DFT results

K-Hg compound KHg2 in Imma, (110) surface, thickness t = 6.5 Å; PET-OMAD-S (machine-learned potential); surface energy: 0.3 J/m2
ordered Ga1.5Al0.5O3 in R3, Cd dopant on a Ga site (site 2 of 3), 1 out of 12; DFT-PBEsol; lattice constant a: 4.990 Å; lattice constant c: 13.41 Å; mean distance from the doped site to its 6 nearest neighbours: 2.202 Å; change in volume per atom: 2.203 %